## KNaLiP7 (Pbca, No. 61), temperature: 300
Boltzmann equation in r2SCAN results
r²SCAN-calculated mean κ_ph at 300 K: 0.32 W/(m K)
average phonon broadening relative to mode frequency at 300 K from the BTE with the r2SCAN functional: 7.30 %
wave-like tunneling fraction of the lattice thermal conductivity at 300 K from the Boltzmann transport equation with r2SCAN: 67.00 %

## MgAl2SiAs4 (I-42m, No. 121), temperature: 300
Boltzmann equation in r2SCAN results
r²SCAN-calculated mean κ_ph at 300 K: 36.8 W/(m K)
lattice contribution to the thermal conductivity along the least conducting axis at 300 K, calculated by solving the BTE with the r²SCAN functional: 36.58 W/(m K)
max-to-min anisotropy ratio of the phonon thermal conductivity at 300 K from r²SCAN BTE calculations: 1.02
average phonon broadening relative to mode frequency at 300 K from the BTE with the r2SCAN functional: 0.42 %
wave-like tunneling fraction of the lattice thermal conductivity at 300 K from the Boltzmann transport equation with r2SCAN: 0.21 %

## Cr4Al (R-3m, No. 166), temperature: 300
Boltzmann equation in r2SCAN results
remark: without scattering by spins
r²SCAN-calculated mean κ_ph at 300 K: 50.4 W/(m K)
lattice contribution to the thermal conductivity along the least conducting axis at 300 K, calculated by solving the BTE with the r²SCAN functional: 48.74 W/(m K)
max-to-min anisotropy ratio of the phonon thermal conductivity at 300 K from r²SCAN BTE calculations: 1.05

## Be8GeSi2As2Se7 (P-4m2, No. 115), temperature: 300
Boltzmann equation in r2SCAN results
r²SCAN-calculated mean κ_ph at 300 K: 62.8 W/(m K)
lattice contribution to the thermal conductivity along the least conducting axis at 300 K, calculated by solving the BTE with the r²SCAN functional: 39.70 W/(m K)
max-to-min anisotropy ratio of the phonon thermal conductivity at 300 K from r²SCAN BTE calculations: 1.87
average phonon broadening relative to mode frequency at 300 K from the BTE with the r2SCAN functional: 0.24 %
wave-like tunneling fraction of the lattice thermal conductivity at 300 K from the Boltzmann transport equation with r2SCAN: 0.50 %

## spinel MnIn2O4, temperature: 300
Boltzmann equation in r2SCAN results
remark: without scattering by spins
r²SCAN-calculated mean κ_ph at 300 K: 18.6 W/(m K)
lattice contribution to the thermal conductivity along the least conducting axis at 300 K, calculated by solving the BTE with the r²SCAN functional: 18.60 W/(m K)
max-to-min anisotropy ratio of the phonon thermal conductivity at 300 K from r²SCAN BTE calculations: 1.00

## Be2Al2CSe2S (Pmm2), temperature: 300
Boltzmann equation in r2SCAN results
r²SCAN-calculated mean κ_ph at 300 K: 50.1 W/(m K)
lattice contribution to the thermal conductivity along the least conducting axis at 300 K, calculated by solving the BTE with the r²SCAN functional: 28.91 W/(m K)
max-to-min anisotropy ratio of the phonon thermal conductivity at 300 K from r²SCAN BTE calculations: 2.15
average phonon broadening relative to mode frequency at 300 K from the BTE with the r2SCAN functional: 0.30 %
wave-like tunneling fraction of the lattice thermal conductivity at 300 K from the Boltzmann transport equation with r2SCAN: 0.15 %

## BeSiP2 (P-4m2, No. 115), temperature: 300
Boltzmann equation in r2SCAN results
r²SCAN-calculated mean κ_ph at 300 K: 145.0 W/(m K)
lattice contribution to the thermal conductivity along the least conducting axis at 300 K, calculated by solving the BTE with the r²SCAN functional: 115.50 W/(m K)
max-to-min anisotropy ratio of the phonon thermal conductivity at 300 K from r²SCAN BTE calculations: 1.38
average phonon broadening relative to mode frequency at 300 K from the BTE with the r2SCAN functional: 0.23 %
wave-like tunneling fraction of the lattice thermal conductivity at 300 K from the Boltzmann transport equation with r2SCAN: 0.04 %

## ZnGa2ON2 (P3m1), temperature: 300
Boltzmann equation in r2SCAN results
r²SCAN-calculated mean κ_ph at 300 K: 44.3 W/(m K)
lattice contribution to the thermal conductivity along the least conducting axis at 300 K, calculated by solving the BTE with the r²SCAN functional: 28.45 W/(m K)
max-to-min anisotropy ratio of the phonon thermal conductivity at 300 K from r²SCAN BTE calculations: 1.83
average phonon broadening relative to mode frequency at 300 K from the BTE with the r2SCAN functional: 0.67 %
wave-like tunneling fraction of the lattice thermal conductivity at 300 K from the Boltzmann transport equation with r2SCAN: 0.65 %

## CuZn2AlS4 (I-4), temperature: 300
Boltzmann equation in r2SCAN results
r²SCAN-calculated mean κ_ph at 300 K: 12.1 W/(m K)
lattice contribution to the thermal conductivity along the least conducting axis at 300 K, calculated by solving the BTE with the r²SCAN functional: 11.95 W/(m K)
max-to-min anisotropy ratio of the phonon thermal conductivity at 300 K from r²SCAN BTE calculations: 1.03
average phonon broadening relative to mode frequency at 300 K from the BTE with the r2SCAN functional: 2.09 %
wave-like tunneling fraction of the lattice thermal conductivity at 300 K from the Boltzmann transport equation with r2SCAN: 1.00 %

## Sm3O4F (R-3m, No. 166), temperature: 300
Boltzmann equation in r2SCAN results
r²SCAN-calculated mean κ_ph at 300 K: 3.67 W/(m K)
lattice contribution to the thermal conductivity along the least conducting axis at 300 K, calculated by solving the BTE with the r²SCAN functional: 2.78 W/(m K)
max-to-min anisotropy ratio of the phonon thermal conductivity at 300 K from r²SCAN BTE calculations: 1.48
r2SCAN average phonon linewidth-to-frequency ratio at 300 K: 3.0 %
wave-like tunneling fraction of the lattice thermal conductivity at 300 K from the Boltzmann transport equation with r2SCAN: 11.91 %

## LaB3O6 (Pca21), temperature: 300
Boltzmann equation in r2SCAN results
r²SCAN-calculated mean κ_ph at 300 K: 7.5 W/(m K)
lattice contribution to the thermal conductivity along the least conducting axis at 300 K, calculated by solving the BTE with the r²SCAN functional: 5.81 W/(m K)
max-to-min anisotropy ratio of the phonon thermal conductivity at 300 K from r²SCAN BTE calculations: 1.63
average phonon broadening relative to mode frequency at 300 K from the BTE with the r2SCAN functional: 0.87 %
wave-like tunneling fraction of the lattice thermal conductivity at 300 K from the Boltzmann transport equation with r2SCAN: 6.36 %

## Ta2Fe3AlSb (R3m, No. 160), temperature: 300
Boltzmann equation in r2SCAN results
r²SCAN-calculated mean κ_ph at 300 K: 14.13 W/(m K)
lattice contribution to the thermal conductivity along the least conducting axis at 300 K, calculated by solving the BTE with the r²SCAN functional: 12.86 W/(m K)
max-to-min anisotropy ratio of the phonon thermal conductivity at 300 K from r²SCAN BTE calculations: 1.15
r2SCAN average phonon linewidth-to-frequency ratio at 300 K: 0.5 %
wave-like tunneling fraction of the lattice thermal conductivity at 300 K from the Boltzmann transport equation with r2SCAN: 0.00 %

## Rb2WO2F4 (Cm, No. 8), temperature: 300
Boltzmann equation in r2SCAN results
r²SCAN-calculated mean κ_ph at 300 K: 0.70 W/(m K)
lattice contribution to the thermal conductivity along the least conducting axis at 300 K, calculated by solving the BTE with the r²SCAN functional: 0.62 W/(m K)
max-to-min anisotropy ratio of the phonon thermal conductivity at 300 K from r²SCAN BTE calculations: 1.18
average phonon broadening relative to mode frequency at 300 K from the BTE with the r2SCAN functional: 7.20 %
wave-like tunneling fraction of the lattice thermal conductivity at 300 K from the Boltzmann transport equation with r2SCAN: 25.00 %

## Mg2MoO4 (Fd-3m, No. 227), temperature: 300
Boltzmann equation in r2SCAN results
remark: without scattering by spins
r²SCAN-calculated mean κ_ph at 300 K: 12.8 W/(m K)
lattice contribution to the thermal conductivity along the least conducting axis at 300 K, calculated by solving the BTE with the r²SCAN functional: 12.78 W/(m K)
max-to-min anisotropy ratio of the phonon thermal conductivity at 300 K from r²SCAN BTE calculations: 1.00

## Zn3CoS4 (P-43m, No. 215), temperature: 300
Boltzmann equation in r2SCAN results
remark: without scattering by spins
r²SCAN-calculated mean κ_ph at 300 K: 38.1 W/(m K)
lattice contribution to the thermal conductivity along the least conducting axis at 300 K, calculated by solving the BTE with the r²SCAN functional: 38.06 W/(m K)
max-to-min anisotropy ratio of the phonon thermal conductivity at 300 K from r²SCAN BTE calculations: 1.00

## Sm6MoO12 (R-3), temperature: 300
Boltzmann equation in r2SCAN results
r²SCAN-calculated mean κ_ph at 300 K: 3.49 W/(m K)
lattice contribution to the thermal conductivity along the least conducting axis at 300 K, calculated by solving the BTE with the r²SCAN functional: 3.16 W/(m K)
max-to-min anisotropy ratio of the phonon thermal conductivity at 300 K from r²SCAN BTE calculations: 1.32
r2SCAN average phonon linewidth-to-frequency ratio at 300 K: 3.0 %
wave-like tunneling fraction of the lattice thermal conductivity at 300 K from the Boltzmann transport equation with r2SCAN: 12.83 %